Formula & Space group & Case & Method & Atom-projected moment m of the Cr atoms closest to the surface [μB] \\
\hline
yttrium chromate(V) & I4$_1$/a, no. 88 & (001)-oriented surface, outermost layer 2 O, subsurface YCr & r2SCAN+U & 0.79 \\